First-principles data

Within HSE06 hybrid DFT, N_O defect near the interface between amorphous HfO₂ and the amorphous InGa₃Zn₂O₈ beneath it (1.5 Å into the amorphous InGa3Zn2O8 from interface 1, at a site bonded to 2 Ga + 1 Hf) (remark: one site in one model; the glass itself may hold the carrier; a nearby site is lower; a lower state of another sort isn't counted; includes a wider rearrangement of the stack; not converged with the cell's size; an unsure charge correction; its depth differs with its charge; this method missed its lab check; includes rebonding) is found to have a vertical transition level relative to the a-InGa₃Zn₂O₈ valence band maximum, q = +3 → +4 of 0.85 eV, an E_relax after vertical transition (+3 → +4) of 1.68 eV and a ΔQ = (Σ m_i ΔR_i²)^½ between charge states +4 and +3 of 13.4 amu^½ Å. Ag_i near the a-Al₂O₃/a-InGa₃Zn₂O₈ interface (1.5 Å into the amorphous InGa3Zn2O8 from interface 2, bonded to 4 O at charge +3, bonded to 3 O + 1 Zn at charge +1) was studied in HSE06 hybrid DFT (remark: one site in one model; the glass itself may hold the carrier; includes a wider rearrangement of the stack; the defect moves or rebonds away from this site; not converged with the cell's size; includes rebonding), where its vertical transition level relative to the a-InGa₃Zn₂O₈ valence band maximum, q = +3 → +2 equals 2.22 eV, its E_relax after vertical transition (+3 → +2) equals 1.42 eV and its ΔQ = (Σ m_i ΔR_i²)^½ between charge states +3 and +2 equals 8.0 amu^½ Å.